First-principles data

Task: estimate the PET-MAD-S 1.6 (machine-learned potential) result for hexagonal ZrHfN$_{2}$ [#187] (-1% strain applied along the [0001] axis).
Answer: energy relative to the unstrained cell 1.636 meV/atom and uniaxial stress, positive in tension -4.627 GPa

Task: estimate the GGA-PBEsol result for MgZnO2 [Cm] (+2% biaxial strain in the (010) plane, other dimensions held).
Answer: energy relative to the unstrained cell 7.106 meV/atom and mean in-plane stress, positive in tension 5.295 GPa

Task: estimate the GGA-PBEsol result for tetragonal Zr$_{2}$SrBaO$_{6}$ [#123] (+1% biaxial strain parallel to (001)).
Answer: energy relative to the unstrained cell 3.007 meV/atom and mean in-plane stress, positive in tension 3.561 GPa

Q: What does PET-OMat-S+D3(BJ) (machine-learned potential) give for hexagonal WS$_{2}$ [#194] (+0.5% biaxial strain parallel to (0001))?
A: The energy relative to the unstrained cell is 0.744 meV/atom and the mean in-plane stress, positive in tension is 1.335 GPa.

Q: What does SevenNet-0 (machine-learned potential) give for tetragonal WCuSr$_{2}$O$_{6}$ [#87] (+1.5% strain applied along the [100] axis)?
A: The energy relative to the unstrained cell is 1.198 meV/atom and the uniaxial stress, positive in tension is 1.949 GPa.

Task: estimate the GGA-PBEsol result for monoclinic AlGa$_{5}$N$_{2}$P$_{4}$ [#8] (-2% strain applied along the [010] axis).
Answer: energy relative to the unstrained cell 3.475 meV/atom and uniaxial stress, positive in tension -3.312 GPa

Q: What does GGA-PBE give for tetragonal GaInSc$_{3}$N$_{5}$ [#107] (+1% strain along [001], no Poisson relaxation)?
A: The energy relative to the unstrained cell is 1.038 meV/atom and the uniaxial stress, positive in tension is 2.800 GPa.

Task: estimate the PET-OMat-S+D3(BJ) (machine-learned potential) result for monoclinic GeSi$_{3}$O$_{8}$ [#5] (-2% biaxial strain parallel to (100)).
Answer: energy relative to the unstrained cell 1.612 meV/atom and mean in-plane stress, positive in tension -0.962 GPa

Task: estimate the PBE+D3(BJ) result for Ga4TeSe2S [R3m] (+4.5% biaxial strain in the (0001) plane, other dimensions held).
Answer: energy relative to the unstrained cell 30.59 meV/atom and mean in-plane stress, positive in tension 4.090 GPa

Task: estimate the Tersoff (force field) result for orthorhombic SiC [#38] (+3% biaxial strain parallel to (001)).
Answer: energy relative to the unstrained cell 21.98 meV/atom and mean in-plane stress, positive in tension 10.64 GPa

Task: estimate the GGA-PBEsol result for cubic LaAlO3 [Pm-3m] (+3.38% shear strain between [001] and [110]).
Answer: energy relative to the unstrained cell 6.107 meV/atom and shear stress 5.415 GPa

Task: estimate the SevenNet-l3i5 (machine-learned potential) result for orthorhombic Pt$_{3}$Cs$_{2}$S$_{2}$Se$_{2}$ [#42] (+3% strain along [100], no Poisson relaxation).
Answer: energy relative to the unstrained cell 4.063 meV/atom and uniaxial stress, positive in tension 1.419 GPa

Q: What does GGA-PBE give for Hf2ZrTiO8 [C2/m] (-2.25% biaxial strain in the (001) plane, other dimensions held) (remark: doubtful)?
A: The energy relative to the unstrained cell is 20.61 meV/atom.

Q: What does LAK give for rhombohedral Sn$_{2}$SSe [#166] (-1.5% biaxial strain parallel to (11$\bar{2}$0))?
A: The energy relative to the unstrained cell is 3.643 meV/atom and the mean in-plane stress, positive in tension is -1.432 GPa.

Task: estimate the GGA-PBEsol result for monoclinic NbYO$_{4}$ [#14] (-1.2% biaxial strain parallel to (001)).
Answer: energy relative to the unstrained cell 3.551 meV/atom and mean in-plane stress, positive in tension -3.438 GPa

Q: What does PET-OMAD-S (machine-learned potential) give for tetragonal TiHfSr$_{2}$O$_{6}$ [#123] (-1% biaxial strain parallel to (001))?
A: The energy relative to the unstrained cell is 3.220 meV/atom and the mean in-plane stress, positive in tension is -4.123 GPa.

Q: What does MACE-MPA-0 (machine-learned potential) give for ZrTiN2O [Cm] (-1.6% uniaxial strain along [100])?
A: The energy relative to the unstrained cell is 0.645 meV/atom and the uniaxial stress, positive in tension is -0.579 GPa.

Task: estimate the PET-OMAD-S (machine-learned potential) result for willemite-II Si3N4 [I-43d] (+2.4% biaxial strain in the (111) plane).
Answer: energy relative to the unstrained cell 19.36 meV/atom and mean in-plane stress, positive in tension 13.11 GPa

Task: estimate the GFN1-xTB (tight binding) result for zinc-blende AlP [F-43m] (+2.4% biaxial strain in the (110) plane).
Answer: energy relative to the unstrained cell 10.32 meV/atom and mean in-plane stress, positive in tension 3.147 GPa

Task: estimate the GGA-PBEsol result for orthorhombic GaInAsSb [#25] (+2.4% strain applied along the [100] axis).
Answer: energy relative to the unstrained cell 3.555 meV/atom and uniaxial stress, positive in tension 1.611 GPa

Q: What does r²SCAN give for cubic SnTiMg$_{4}$O$_{8}$ [#216] (+3% shear deformation between [110] and [001])?
A: The energy relative to the unstrained cell is 3.156 meV/atom and the shear stress is 3.101 GPa.

Task: estimate the GFN1-xTB (tight binding) result for Sn2Ge5Si [P3m1] (-0.8% biaxial strain in the (0001) plane).
Answer: energy relative to the unstrained cell 1.337 meV/atom and mean in-plane stress, positive in tension -0.970 GPa

Task: estimate the PBE+D3 result for cubic BiRb$_{3}$ (+1.5% strain applied along the [111] axis).
Answer: energy relative to the unstrained cell 0.584 meV/atom and uniaxial stress, positive in tension 0.281 GPa

Task: estimate the GGA-PBE result for a two-dimensional crystal of PtHfSSe$_{3}$ (biaxial in-plane strain ε = +1%).
Answer: energy relative to the unstrained cell 1.920 meV/atom and mean in-plane stress, positive in tension 0.796 N/m

Q: What does SevenNet-0 (machine-learned potential) give for trigonal Fe$_{2}$Mn [#164] (+1.5% biaxial strain parallel to (10$\bar{1}$0))?
A: The energy relative to the unstrained cell is 2.153 meV/atom and the mean in-plane stress, positive in tension is 2.214 GPa.

Q: What does GFN1-xTB (tight binding) give for trigonal Al$_{5}$GaP$_{3}$As$_{3}$ [#156] (-1% biaxial strain parallel to (0001))?
A: The energy relative to the unstrained cell is 2.001 meV/atom and the mean in-plane stress, positive in tension is -1.508 GPa.

Task: estimate the PET-OMat-S (machine-learned potential) result for L11 CuPt (+2% strain applied along the [0001] axis).
Answer: energy relative to the unstrained cell 3.808 meV/atom and uniaxial stress, positive in tension 4.414 GPa

Q: What does SevenNet-0+D3(BJ) (machine-learned potential) give for monoclinic Al$_{3}$GaN$_{4}$ [#12] (+2% biaxial (001) strain at constant perpendicular cell length)?
A: The energy relative to the unstrained cell is 12.51 meV/atom and the mean in-plane stress, positive in tension is 9.652 GPa.

Q: What does PET-OMat-S (machine-learned potential) give for orthorhombic NbW$_{2}$TiSi$_{4}$ [#25] (+2.4% strain applied along the [100] axis)?
A: The energy relative to the unstrained cell is 1.527 meV/atom and the uniaxial stress, positive in tension is 1.178 GPa.

Q: What does WC give for ScAlN2 [P4/mmm] (-2% biaxial strain in the (001) plane)?
A: The energy relative to the unstrained cell is 12.64 meV/atom and the mean in-plane stress, positive in tension is -10.41 GPa.

Task: estimate the GGA-PBE result for tetragonal Mg$_{2}$SO [#123] (-0.5% biaxial strain parallel to (001)).
Answer: energy relative to the unstrained cell 0.495 meV/atom and mean in-plane stress, positive in tension -1.042 GPa

Q: What does PBE+D3(BJ) give for InGaSSe [P3m1] (+1.2% biaxial strain in the (0001) plane)?
A: The energy relative to the unstrained cell is 2.148 meV/atom and the mean in-plane stress, positive in tension is 1.113 GPa.